DFT results

crystal  symmetry  case  theory  density of states N(E) averaged over approximately EF ± 0.2 eV [states/eV per atom]  electron spin polarization in an energy window around EF [%]  maximum spin magnetic moment on a single atom [μ_B]
Mn2C  I4/mcm  on the lattice of Mn2B  rSCAN  0.817  44.15  2.050